Simulation summary

Within rVV10, Sn on the In site in Bi2Te3-type indium(III) telluride (substituted fraction x = 1/14) is found to have a substitution energy of 0.06 eV. Ga on the Cd site in CdZn3Te4 (#1) (substituted fraction x = 1/4) was studied in DFT (PBEsol) (remark: doubtful), where its substitution energy equals 0.86 eV. C on the P site in Nb5B2P (#69) (substituted fraction x = 1/4) was studied in r2SCAN+D3(BJ)-ATM+SOC (remark: doubtful: it includes the strain energy of another functional's geometry), where its substitution energy equals 3.39 eV. Within r2SCAN+SOC, Mg on the Zn site in UNi4Zn (#216) (substituted fraction x = 1/4) (remark: doubtful: it includes the strain energy of another functional's geometry) is found to have a substitution energy of 0.25 eV. N on the C site in HfZrCS (#187) (substituted fraction x = 1/8) was studied in DFT (PBEsol), where its substitution energy equals -1.31 eV. N substituting for S in AuGaS2 (R-3m) (1 in 14) was studied in r2SCAN+rVV10, where its substitution energy equals 2.53 eV. Within HSE06 hybrid DFT, Be on the Pd site in palladium diselenide (PdSe2) (#61) (substituted fraction x = 1/8) (remark: doubtful: it includes the strain energy of another functional's geometry) is found to have a substitution energy of 0.28 eV. La substituting for Ca in CaC6 (R-3m) (1 in 8) was studied in optB86b-vdW (remark: doubtful: it includes the strain energy of another functional's geometry), where its substitution energy equals -0.38 eV. Within vdW-DF-cx, Ir substituting for Mg in chalcopyrite MgSiP2 (I-42d) (1 in 10) (remark: doubtful: it includes the strain energy of another functional's geometry) is found to have a substitution energy of 2.19 eV. Within HSE06 hybrid DFT, Zr on the Hf site in BaPbHf2O6 (#38) (substituted fraction x = 1/6) (remark: doubtful: it includes the strain energy of another functional's geometry) is found to have a substitution energy of 0.17 eV. Os substituting for Fe in FeRh6Pt (P4/mmm) (1 in 4) was studied in MACE-MPA-0 (machine-learned potential), where its substitution energy equals 0.11 eV. Within OFR2, Er substituting for Cd in rock-salt CdS (Fm-3m) (1 in 16) (remark: doubtful: it includes the strain energy of another functional's geometry) is found to have a substitution energy of -3.34 eV. Nb on the Zr site (12-fold site) in Zr6SiSb2 (#157) (substituted fraction x = 1/18) was studied in SCAN+rVV10 (remark: doubtful: it includes the strain energy of another functional's geometry), where its substitution energy equals 0.74 eV. Fe substituting for V in VPt2S6 (P-3m1) (1 in 4) was studied in r2SCAN+rVV10, where its substitution energy equals 2.06 eV. Within PET-MAD-S 1.6 (machine-learned potential), Sc on the Ti site in alpha2-trititanium aluminide (substituted fraction x = 1/18) is found to have a substitution energy of 0.38 eV. Within MACE-MPA-0 (machine-learned potential), Ba on the Rb site in Cs3RbHg2Sn2 (#6) (substituted fraction x = 1/4) (remark: doubtful: it relaxed to a cell whose proportions differ from the given one's by over 8%) is found to have a substitution energy of -0.35 eV. Ni substituting for Cr in Mo2CrMn3 (R-3m) (1 in 4) was studied in optPBE-vdW (remark: doubtful: it includes the strain energy of another functional's geometry), where its substitution energy equals 0.01 eV. Rb substituting for Sr in tetragonal SrHfO3 (I4/mcm) (1 in 8) was studied in r2SCAN+rVV10, where its substitution energy equals 5.05 eV. Within HSE06 hybrid DFT, Na on the K site in K3B6O10Br (#160) (substituted fraction x = 1/6) is found to have a substitution energy of 0.38 eV. Within r2SCAN meta-GGA, Ta on the vanadium site in vanadium aluminum carbide MAX phase (substituted fraction x = 1/16) is found to have a substitution energy of 0.26 eV. Fe substituting for Sn in Ti2Sn (P63/mmc) (1 in 12) was studied in r2SCAN meta-GGA, where its substitution energy equals 1.41 eV. In on the Zr site in ScZrRh2 (#225) (substituted fraction x = 1/8) was studied in DFT (PBEsol), where its substitution energy equals 0.25 eV. Within HSE06 hybrid DFT, N on the O site (site 4 of 5) in LiHFeAsO5 (#2) (substituted fraction x = 1/20) (remark: not the ground state; doubtful: it includes the strain energy of another functional's geometry) is found to have a substitution energy of 5.07 eV. Te on the Sb site in In4AlP3Sb2 (#119) (substituted fraction x = 1/6) was studied in HSE06 hybrid DFT (remark: doubtful: it includes the strain energy of another functional's geometry), where its substitution energy equals 0.56 eV.